{"compound": "Mn2NH", "space_group": "#123", "system": "compare: elements", "method": "RPBE", "V_RPBE [Å^3/atom]": 8.38, "formation energy computed using the RPBE functional [eV/atom]": -0.101, "largest atomic magnetic moment calculated with the RPBE functional [μ_B]": 2.61}
{"compound": "KBrCl4", "space_group": "#140", "method": "r2SCAN+rVV10 with independent particles and HSE06's gap, where absorption reaches 1 per μm", "threshold energy hν for an absorption coefficient of 1 per micron [eV]": 3.26}
{"compound": "CsK2BiF6", "space_group": "Pmmm", "method": "an optimally tuned hybrid (PBE-based, with a spin-orbit correction)", "calculated difference between the minimum direct gap and the fundamental gap with the optimally tuned hybrid functional [eV]": 0.52}
{"compound": "BiSbTeS2", "space_group": "#160", "method": "r2SCAN with spin-orbit coupling", "VB-edge spin splitting Δ_v from r2SCAN [meV]": 117, "r2SCAN Rashba coefficient α_R at the valence band maximum [eV Å]": 1.23, "uniaxial share of the spin texture around the valence band maximum, calculated with r2SCAN [%]": 50, "r²SCAN-calculated overall uniaxial share of spin polarisation at the valence band edge [%]": 50, "r²SCAN spin-splitting energy ΔE at the CBM [meV]": 455}
{"compound": "SrPb(CN2)2", "space_group": "R-3m", "method": "r2SCAN", "magnetization M [μB/atom]": 0.00}
{"compound": "Nb2Cd", "space_group": "#69", "method": "PBEsol", "ω_ln [meV]": 16.4, "clean-limit London penetration depth [nm]": 44, "coherence length ξ of the defect-free superconductor [nm]": 119, "Fermi-surface variation of the superconducting energy gap Δ [%]": 64, "λ × mean-squared phonon energy [meV²]": 217, "clean-limit depairing current density [MA/cm²]": 44}
{"compound": "SrMg4Sn3", "space_group": "P4/mmm", "method": "r2SCAN", "density ρ [g/cm^3]": 4.12, "atomization energy per atom [eV/atom]": 2.71, "N(E_F) [per eV per atom]": 0.113}
{"compound": "Li6BeO4", "space_group": "P63mc", "method": "r2SCAN", "density ρ [g/cm^3]": 2.28, "energy relative to competing phases [meV per atom]": 15, "atomization energy per atom [eV/atom]": 4.39}
{"compound": "potassium metaniobate (KNbO3)", "space_group": "#12", "method": "HSE06", "calculated E_g [eV]": 4.51}
{"compound": "LiBeB4N5", "space_group": "#63", "method": "r2SCAN+rVV10", "calculated E_g [eV]": 4.45}
{"compound": "Re2TcB", "space_group": "#63", "method": "time-dependent LDA", "energy of the dominant peak in the electron energy-loss spectrum from time-dependent DFT [eV]": 28.7}
{"compound": "LaAuCd", "space_group": "#189", "system": "(20-21) face", "method": "r2SCAN", "surface energy σ [J/m^2]": 0.95}